DFT results

HfF₄(100), ligand transfer F* + HCOOH → HCOO* + HF, which hands HCOO to a top Hf atom (originally bonded to 6 F), 1.52 nm² cell / r²SCAN+rVV10 / O-Hf distance at the transition state (a bond that the reaction forms): 2.18 Å / H-F distance at the transition state (a bond that the reaction forms): 1.03 Å / H-O distance at the transition state (a bond that the reaction breaks): 1.38 Å / F-Hf distance at the transition state (a bond that the reaction breaks): 2.15 Å / lower bound on the transition state's imaginary frequency: 260 cm-1